Calculated properties

Task: estimate the PBE+SOC result for Ta3NbRu4 (No. 139).
Answer: density of states N(E) averaged over approximately EF ± 0.2 eV 0.896 states/eV per atom